DFT results

## trigonal Al3PAsSb [P3m1]
PBE results
formation energy from the elements: -0.39 eV per atom

## cubic SnPdAu2 [Fm-3m]
PBEsol results
electronic DOS in a window of about ±0.2 eV centered on the Fermi energy: 0.473 states/eV per atom
average Fermi velocity: 7.347 10⁵ m/s

## Ca3AsTaO7 [I4mm]
WC results
remark: doubtful
electronic DOS in a window of about ±0.4 eV centered on the Fermi energy: 0.054 states/eV per atom

## rhombohedral ZnCoO2 [R-3m], started as R-3m
r2SCAN results
remark: not the ground state; doubtful: it includes the strain energy of another functional's geometry
ΔE relative to P3m1: 61.67 meV/atom

## Mo3S5Te, 2D sheet
PBE results
direction-averaged hole mass m_h (harmonic mean): 0.677 m₀

## cubic ZnNi3 [Pm-3m]
PBEsol results
remark: without LO-TO splitting
maximum zone-center phonon frequency (no LO-TO splitting): 284 cm-1

## orthorhombic ordered W0.75Mo0.25O3 [Pmm2], +3% uniaxial strain along [010], other dimensions held
PBEsol results
uniaxial stress (tension positive): 9.654 GPa

## BaAl2TiO6 [R32]
SevenNet-l3i5+D3(BJ) (machine-learned potential) results
softest optical mode frequency at q = 0 (negative if unstable): -309.2 cm-1